ordered Y2Co2In0.5Ga0.5 (space group C2) was studied in LDA (remark: doubtful: it includes the strain energy of another functional's geometry), where its alloy formation enthalpy from the C2/c parent compounds Y2Co2Ga and Y2Co2In equals -4.024 meV per atom.